Calculated properties

* Fe2STe, 2D sheet: PBE+U (remark: doubtful: a missing or small moment may come from starting with too little spin, or none) density of states N(E) averaged over approximately E_F ± 0.2 eV 0.729 states/eV per atom
* Sr2AsH in P4/mmm: PET-MAD-S 1.6 (machine-learned potential) ΔE_f -1.0 eV/atom